First-principles data

crystal & space group & functional & remark & highest zone-center phonon [cm⁻¹] \\
\hline
tetragonal SrMg$_{14}$NiO$_{16}$ & P4/mmm, #123 & r2SCAN+U & without LO-TO splitting & 720 \\
Cs2Ga2As2O & C2/m & r2SCAN+rVV10 & without LO-TO splitting & 647 \\
cubic CsSn & P$\bar{4}$3n, #218 & r²SCAN & without LO-TO splitting & 194 \\
orthorhombic Nd$_{3}$FeO$_{6}$ & Cmc2$_{1}$, #36 & r2SCAN+U & without LO-TO splitting & 647 \\
cubic Co$_{21}$Ga$_{2}$B$_{6}$ & Fm$\bar{3}$m, #225 & r²SCAN & without LO-TO splitting & 576 \\
rhombohedral Rb$_{8}$I$_{4}$Br$_{3}$Cl & R$\bar{3}$m, #166 & r2SCAN+rVV10 & without LO-TO splitting & 107 \\
orthorhombic Ag$_{2}$HgGeTe$_{2}$S$_{2}$ & Fmm2, #42 & r2SCAN+rVV10 & has imaginary modes; without LO-TO splitting & 340 \\
KZn(BH4)Cl2 & No. 11 & r²SCAN & has imaginary modes; without LO-TO splitting & 2561 \\